Simulation summary

1. monoclinic HfO2 (space group P21/c), Nb on Hf's site, charge +1: DFT-r2SCAN (remark: such values missed their lab check, which had only other elements; the frozen core may make Hf's shifts 10 to 20% too large) initial-state Hf 4f core-level binding energy shift relative to the pristine crystal for an atom 3.3 Å from the defect center 0.27 eV, hafnium 4f initial-state core-level shift (CLS) in binding energy with respect to the pristine crystal, for the one atom with the lower value among 2 inequivalent types 3.4 Å from the center of the defect 0.18 eV, hafnium 4f initial-state chemical shift in binding energy, referenced to the perfect lattice and averaged over the 2 atoms in the higher-valued of 2 distinct sets lying 3.4 Å from the centre of the defect 0.25 eV, initial-state Hf 4f core-level binding-energy shift relative to the perfect crystal, averaged over 2 atoms 3.5 Å from the defect center 0.17 eV, initial-state Hf 4f core-level binding energy shift relative to the pristine crystal for an atom 3.6 Å from the defect center 0.19 eV, initial-state Hf 4f core-level binding energy shift relative to the pristine crystal for an atom 3.9 Å from the defect center 0.31 eV